Simulation summary

Ge2 Hf1 O8 Zr1 (I-4, tetragonal) / SevenNet-0 (machine-learned potential) / incompressibility: 208 GPa
Al2 Ga1 P3 (I-4m2, tetragonal) / PET-OMat-S (machine-learned potential) / incompressibility: 79 GPa
Mg1 O3 Ru1 (R-3, rhombohedral) / MACE-MPA-0 (machine-learned potential) (remark: doubtful: it relaxed to a cell whose proportions differ from the given one's by over 8%) / incompressibility: 135 GPa
Cu1 Ti2 W2 (Cm, monoclinic) / EAM (force field) (remark: doubtful: it relaxed to a cell whose proportions differ from the given one's by over 8%) / incompressibility: 181 GPa